Simulation summary

Crystal & Theory & Remark & Activation energy relative to the separately adsorbed reactants [eV] \\
\hline
Al(CH$_{3}$)$_{3}$F_ads + MoF$_{4}$_ads → Al(CH$_{3}$)$_{2}$F_ads + Mo(CH$_{3}$)F$_{4}$_ads over Mo(110) & r²SCAN+rVV10//rev-vdW-DF2 & the same calculation in rev-vdW-DF2 missed its lab check & 0.97 \\
Ir(111) surface reaction step AlH3Cl(s) + IrCl2(s) → AlH2Cl(s) + IrHCl2(s), with (s) denoting an adsorbed surface species & rev-vdW-DF2 & this method missed its lab check; a bond is so stretched that an adsorbate may be little more than its pieces; the barrier may be far too high, as the path may not begin at the reactant's lowest pose; only an estimate, as no saddle converged & 0.45 \\
conversion of adsorbed RuO(OH) and adsorbed hydrogen into adsorbed RuO and adsorbed H$_{2}$O on Ru(10$\bar{1}$1) & RPBE//rev-vdW-DF2 & the saddle is only one stage's, and another may be higher; DFT didn't follow the whole path & 1.09 \\
conversion of adsorbed NH$_{3}$ and adsorbed iodine into adsorbed NH$_{2}$ and adsorbed HI on Rh(111) & optB88-vdW//rev-vdW-DF2 & the same calculation in rev-vdW-DF2 missed its lab check; only an estimate, as no saddle converged & 2.61 \\